r²SCAN run on Mn3GeP4 (Cm) finished: volume = 20.3 Å³/atom
r2SCAN+U run on Cu2Th2O7 (Fd-3m) finished: volume = 12.8 Å³/atom
r²SCAN run on Sr3ZrO5 (P-6m2, No. 187) finished: volume = 16.4 Å³/atom
r²SCAN run on CaBi2SnO8 (P-1, No. 2) finished: volume = 13.6 Å³/atom